With r2SCAN+rVV10, we obtain for MoCl5 adsorbed on a full inhibitor layer of iodoethane (bound by EtI → C2H5* + I*; 1.7 per nm²) on TiN(100) (clean surface) (slab cell with a surface area of 1.78 nm²) (remark: its electronic state is in doubt; the inhibitors move aside, over an unknown barrier) a shortest distance from the molecule's Cl to the surface's Ti of 2.39 Å, a height of the precursor's Mo above the undisturbed layer's top heavy atom of -0.5 Å and a net Bader charge of the adsorbed molecule of -1.32 e.

With transition-state theory on r2SCAN+rVV10, we obtain for the reaction O-H* + LaCp3 → O-La(C5H5)2* + CpH (LaCp3 = tris(cyclopentadienyl)lanthanum) on amorphous HfO$_2$ with 6.7 OH/nm² (10 Pa gas pressure, 1.19 nm² cell) (remark: this method missed its lab check on sticking probabilities; one patch of a glass that a learned potential made) a log10 of the net rate per site in s⁻¹, ignoring competing reactions (150 °C) of 4.1, a log10 of the net rate per site in s⁻¹, ignoring competing reactions (250 °C) of 4.1, a log10 of the net rate per site in s⁻¹, ignoring competing reactions (350 °C) of 4.1 and a log10 of the net rate per site in s⁻¹, ignoring competing reactions (450 °C) of 4.0.

Calculations on the reaction RuCp2 → Ru(C5H5)* + C5H5* (opening one of the surface's Si-O bonds; RuCp2 = bis(cyclopentadienyl)ruthenium) on F-terminated amorphous SiO$_2$ (4.1 F nm⁻²) (slab cell with a surface area of 1.45 nm²) with ωB97M-V//r2SCAN+rVV10 (remark: r2SCAN+rVV10 missed its lab check on barriers; one patch of a glass that a learned potential made; the slab has a lower form) yield an activation barrier (from the adsorbed state) of 3.43 eV and a transition-state energy (relative to the separated reactants) of 2.75 eV.

Calculations on the reaction MoCl5 → MoCl4* + Cl* at a full inhibitor layer of (3-aminopropyl)triethoxysilane (bound by APTES → SiC7H18NO2* + C2H5O*; 1.3 per nm²) on clean W(110) surface (slab cell with a surface area of 1.48 nm²) with r2SCAN+rVV10 (remark: not checked against measurements; other bonds change too; the reference layer relaxed to a lower form) yield a reaction energy (from the separated reactants to the adsorbed products) of -4.90 eV.

Calculations on the reaction C6H5S* + H2O → PhSH + OH* at a full inhibitor layer of benzenethiol (bound by PhSH → C6H5S* + ½ H2; 1.9 per nm²) on clean Ru(0001) surface (10 Pa gas pressure, 1.57 nm² cell) with transition-state theory on rev-vdW-DF2//r2SCAN+rVV10 (remark: r2SCAN+rVV10 missed its lab check on layers' densities and losses) yield a Arrhenius activation energy of the reaction from the adsorbed state (250 °C) of 0.95 eV, a log10 of the rate constant of the reaction from the adsorbed state in s⁻¹ (250 °C) of 1.6, a log10 of the reverse rate constant in s⁻¹ (250 °C) of 12.6, a Arrhenius activation energy of desorption of the gaseous product (250 °C) of 2.82 eV, a log10 of the rate constant of desorption of the gaseous product in s⁻¹ (250 °C) of -7.7 and a log10 of the reaction probability per collision (250 °C) of -31.0.